| Compound | Space group | System | Method | Remark | Vacuum work function [eV] |
|---|---|---|---|---|---|
| P | - | O(P) defect in a sheet, sublattice concentration 1/48 | r2SCAN | doubtful | 4.89 |
| Ni₂AgAl₃ | P3m1, trigonal | (11-20)-oriented surface, 6.9 Å thick film | r2SCAN | - | 4.31 |
| Zr₄FeAg | P4/mcc, tetragonal | (101)-oriented surface, 8.4 Å thick film | PBEsol | - | 3.62 |
| HfZrTaS₆ | - | 2D sheet | BEEF-vdW | - | 5.49 |
| TiAl6 | C2/m | (100) surface, 14.2 Å film | r2SCAN | - | 3.89 |
| LaPdGaAl | R3m, rhombohedral | (11-20)-oriented surface, 6.4 Å thick film | PBEsol | - | 3.90 |
| Ta₂WMn | - | (100) thin film, t_film ≈ 9 Å, surface ∥ parent {110}_cubic, outermost Mn → Re | PBEsol | - | 4.88 |
| MgSc2Ni | P4/mmm | (110) surface, 9.0 Å film | r2SCAN | - | 3.40 |
| Zr₄NbGa₃ | I4/mcm, tetragonal | (101)-oriented surface, 9.4 Å thick film | PBEsol | - | 3.78 |
| NbFe₂Te₃ | P2₁/m, monoclinic | 2D sheet, number of layers: 1 | r²SCAN+rVV10 | - | 4.58 |
| LaYAu₄ | - | (101) thin film, approximately 10 Å thick | HSE06 | - | 4.25 |
| IrB₃ | P6₃/mmc, hexagonal | (11-20)-oriented surface, 7.3 Å thick film | PBEsol | - | 5.39 |